Task: estimate the HSE03 result for MgInAlSe₂S₂ in C2 (remark: doubtful: it includes the strain energy of another functional's geometry).
Answer: ΔH_mix relative to MgInAlSe₄ (I4̄) and MgInAlS₄ (I4̄) 2.897 meV/atom